First-principles data

Calculations on HfCuSiAs (space group No. 129) with r2SCAN+rVV10 yield a highest plasma frequency of any direction of 4.15 eV and a difference between the highest and the lowest plasma frequency of 2.14 eV. Calculations on CsPd<sub>5</sub>SnS<sub>2</sub> (space group No. 123) with r2SCAN+rVV10 yield a highest plasma frequency of any direction of 3.04 eV and a difference between the highest and the lowest plasma frequency of 2.30 eV. Calculations on LuPb<sub>2</sub> (space group No. 139) with r2SCAN+rVV10 yield a highest plasma frequency of any direction of 7.20 eV and a difference between the highest and the lowest plasma frequency of 0.95 eV. Calculations on AlB2-type niobium diboride with r2SCAN+rVV10 yield a highest plasma frequency of any direction of 8.92 eV and a difference between the highest and the lowest plasma frequency of 0.31 eV. Calculations on Nb4Pd (space group Fmmm) with r2SCAN+rVV10 yield a highest plasma frequency of any direction of 7.39 eV and a difference between the highest and the lowest plasma frequency of 2.53 eV. With r2SCAN+rVV10, we obtain for Y<sub>2</sub>Ru<sub>2</sub>I (space group No. 194) a highest plasma frequency of any direction of 3.23 eV and a difference between the highest and the lowest plasma frequency of 2.21 eV. Calculations on 1T-nickel ditelluride with r2SCAN+rVV10 yield a highest plasma frequency of any direction of 4.99 eV and a mean plasma frequency within the layers of 4.99 eV. Calculations on CsIn<sub>2</sub>As<sub>2</sub> (space group No. 139) with r2SCAN+rVV10 yield a highest plasma frequency of any direction of 4.54 eV and a difference between the highest and the lowest plasma frequency of 3.79 eV. Calculations on Hf<sub>2</sub>TaTe<sub>2</sub> (space group No. 139) with r2SCAN+rVV10 yield a highest plasma frequency of any direction of 4.14 eV and a mean plasma frequency within the layers of 4.14 eV. Calculations on Ti<sub>2</sub>In<sub>5</sub> (space group No. 127) with r2SCAN+rVV10 yield a highest plasma frequency of any direction of 3.01 eV and a difference between the highest and the lowest plasma frequency of 1.21 eV. With r2SCAN+rVV10, we obtain for KAg<sub>5</sub>Se (space group No. 147) a highest plasma frequency of any direction of 4.72 eV and a difference between the highest and the lowest plasma frequency of 1.58 eV. Calculations on Sc<sub>4</sub>Ru<sub>3</sub>Cl<sub>2</sub> (space group No. 139) with r2SCAN+rVV10 yield a highest plasma frequency of any direction of 3.66 eV and a difference between the highest and the lowest plasma frequency of 2.65 eV.